Calculated properties

compound & space group & case & method & remark & result & observed \\
\hline
Zr$_{2}$As & I4/mmm & pressure: 4 GPa & HSE06 & without LO-TO splitting & highest Γ-point phonon frequency 296 cm^-1 & - \\
scheelite-type CaMoO4 & I41/a & +1% biaxial strain in the (001) plane & PBEsol & - & lowest zone-centre optic mode frequency (negative when imaginary) 109.3 cm^-1; mean high-frequency relative permittivity 4.045; isotropically averaged refractive index n(λ → ∞) 2.011; double refraction (n$_{e}$ − n$_{o}$) 0.008 & unstrained CaMoO4 (powellite, I41/a): size of the birefringence 0.011 (at 589 nm); unstrained CaMoO4 (powellite, tetragonal, I41/a): refractive index 1.974 (at 589 nm) \\